Simulation summary

Formula; Functional; Remark; Segregation energy relative to the most stable site in bulk Ta (negative = favourable) [eV]
N diffusion along the Σ11 (332)[1-10] symmetric tilt grain boundary in bcc Ta; DFT-r2SCAN; this method missed its lab check; -0.49